{"compound": "ZrPd3", "space_group": "Pm-3m", "system": "using the YPd3 cell parameters", "method": "rev-vdW-DF2", "remark": "doubtful: differences from other cells or methods may come from unequal k-meshes, smearings or other settings", "bulk modulus [GPa]": 127}
{"compound": "bismuth selenobromide (BiSeBr)", "space_group": "P63mc", "method": "PET-OMAD-S+D3(BJ) (machine-learned potential)", "bulk modulus [GPa]": 30}